Calculated properties

formula  symmetry  case  functional  electron work function [eV]
(001) monoclinic La5Sn2O12 surface  C2/m, #12  terminated by 2 O over La  r2SCAN  5.58
(001) orthorhombic TaRuSe4 surface  Pmn21, #31  terminated by 2 Se over Se  r2SCAN+rVV10  5.42